Calculated properties

BaOs2O6 (No. 162)
functional: r2SCAN meta-GGA
volume per atom: 15.2 Å^3/atom

Be2PdBr6 (No. 12)
functional: Slack's formula on optB86b-vdW's elastic constants
phonon thermal conductivity at T = 300 K (Slack model): 0.4 W/(m·K)

YC (No. 9)
functional: r2SCAN+rVV10
calculated bandgap: 0.00 eV

NiAlGe2 (R-3m)
functional: r2SCAN meta-GGA
net magnetic moment μ: 0.00 μB/atom

RuCuZn2 (No. 63)
functional: r2SCAN meta-GGA
shear modulus: 68 GPa
Young's modulus of elasticity: 179 GPa

PON (No. 24)
functional: AFQMC on cohesion (against r2SCAN)
cohesive energy correction ΔE_coh from AFQMC: -0.02 eV atom⁻¹

Ni2O(SeO4) (I41/amd)
functional: r2SCAN+U
heat of formation: -0.96 eV atom⁻¹

Sc2Nb3Mn9Al (No. 5)
functional: r2SCAN meta-GGA
heat of formation: -0.12 eV atom⁻¹

MgFe3Al2 (No. 164)
functional: r2SCAN meta-GGA
volume per atom: 13.8 Å^3/atom

MoSi (No. 198), (111) surface
functional: r2SCAN meta-GGA
surface energy per unit area: 2.33 J/m^2

Ni3Mn2NbO8 (C2/m)
functional: r2SCAN+U
calculated bandgap: 0.00 eV

ZnHfRuO6 (P321)
functional: r2SCAN meta-GGA
ρ_calc: 7.18 g cm⁻³
signed distance to the hull of all other phases (positive above): 116 meV atom⁻¹
cohesive energy: 5.40 eV atom⁻¹
total density of states (TDOS) at E_F: 0.31 per eV per atom

InNbS4 (P1), no spin
functional: r2SCAN+rVV10
heat of formation: -0.91 eV atom⁻¹

GeV2Se5 (No. 2)
functional: r2SCAN+rVV10
heat of formation: -0.66 eV atom⁻¹

Ga2SnVO4 (No. 12)
functional: r2SCAN+U+rVV10
calculated bandgap: 0.00 eV

Cu2Se3 (No. 62)
functional: r2SCAN+rVV10
volume per atom: 19.8 Å^3/atom